DFT results

formation of IrH(CH3)Cl(CO)3 from IrCl(CO)3 and CH4 by gas-phase oxidative addition by ωB97X-D3(BJ) → charge on the iridium centre in the product by Hirshfeld partitioning 0.12 e
formation of IrH(Me-amd)(OH)(CO) from Ir(Me-amd)(CO) and H2O by gas-phase oxidative addition, Me-amd: N,N'-dimethylacetamidinate by ωB97X-D3(BJ) → charge on the iridium centre in the product by Hirshfeld partitioning 0.26 e
formation of IrH(CH2CHCH2)(SiHCl2)(CO)3 from Ir(CH2CHCH2)(CO)3 and SiH2Cl2 by gas-phase oxidative addition by ωB97X-D3(BJ) → charge on the iridium centre in the product by Hirshfeld partitioning 0.03 e
gas-phase oxidative addition Ir(acac)(cod) + CH4 → IrH(acac)(CH3)(cod), acac: acetylacetonate, cod: 1,5-cyclooctadiene by ωB97X-D3(BJ) (remark: a species has a lower, rearranged form) → charge on the iridium centre in the product by Hirshfeld partitioning 0.28 e
gas-phase oxidative addition Ir(EtCp)(CO) + CH4 → IrH(EtCp)(CH3)(CO) by ωB97X-D3(BJ) → charge on the iridium centre in the product by Hirshfeld partitioning 0.13 e
the gas-phase oxidative addition IrH(PF3)3 + SiH2Cl2 → IrH(SiH2Cl)Cl(PF3)3 by ωB97X-D3(BJ) (remark: the path may end in a higher isomer of the product) → charge on the iridium centre in the product by Hirshfeld partitioning -0.14 e